Computed values

[r²SCAN+rVV10] magnesium beryllium selenide (MgBe2Se3) (space group #36): ΔE vs. competing phases = 68 meV/atom, cohesive energy (E_coh) = 4.00 eV/atom
[PBEsol+DMFT at 1200 K, paramagnetic] rhombohedral CoF6Zr, double counting: following, kelvin: 1200: paramagnetic DMFT band gap = 5.0 eV, largest long-lived local moment along one axis in paramagnetic DMFT = 2.9 Bohr magnetons, largest equal-time local moment along one axis in DMFT = 2.95 Bohr magnetons
[r²SCAN+rVV10] ZnBrCl (space group Pmm2): magnetic moment = 0.0 Bohr magnetons per atom
[r²SCAN+rVV10] Cs2CoCrS4 (space group C2/m): D_calc = 3.73 g cm⁻³, ΔE vs. competing phases = 19 meV/atom, cohesive energy (E_coh) = 3.87 eV/atom
[DFT (r2SCAN)] NaTaSe3 (space group Cmc21): magnetic moment = 0.0 Bohr magnetons per atom
[DFT (r2SCAN)] pyrite-structured FeO2: magnetic moment = 0.0 Bohr magnetons per atom
[hybrid DFT (HSE06)] rhombohedral FeF3 (space group R-3c): theoretical lowest direct bandgap = 5.54 eV, D_calc = 3.36 g cm⁻³; vs experiment: density 3.52 g/cm³ (293 K)
[DFT (r2SCAN)] lithium lutetium antimonide (Li3LuSb2) (space group #164): D_calc = 5.89 g cm⁻³, ΔE vs. competing phases = -8 meV/atom, cohesive energy (E_coh) = 3.27 eV/atom